HSE06 hybrid DFT run on Ga2PAs (P1), V_{As}⁰ (site 1 of 4), 32-atom host supercell, chemical potentials taken from the elemental phases (remark: doubtful: it includes the strain energy of another functional's geometry) finished: E_f = 3.90 eV